## TiAl₃ [I4/mmm], I bound to the Al vacancy, symmetry-distinct Al site of lowest energy, 4 I–Ti and 8 I–Al contacts
r2SCAN+rVV10 on rescaled r2SCAN geometries results
remark: not checked against measurements; the lowest interstitial has a host atom off its site, which may take a high barrier to reach; a lower, broken-up form of the interstitial isn't counted; includes the vacancy's move to another kind of site
interstitial I–vacancy binding energy without zero-point correction (positive = attractive): 5.54 eV
Eb(I–vacancy) for interstitial I (positive = bound, incl. r²SCAN ZPE): 5.54 eV